Computed values

When Rb₃K₃Te₂S₄ (P6̄2m) is calculated with r²SCAN+rVV10, the mean atoms-in-molecules (AIM) charge on Rb is 0.80 e, the mean atoms-in-molecules (AIM) charge on K is 0.80 e, the mean atoms-in-molecules (AIM) charge on Te is -0.78 e and the mean atoms-in-molecules (AIM) charge on S is -0.81 e.
When Zr5Si2Bi (I4/mcm) is calculated with DFT (r2SCAN), the real dielectric function ε_1(633 nm) is 4.8 and the Im(ε) at 633 nm is 16.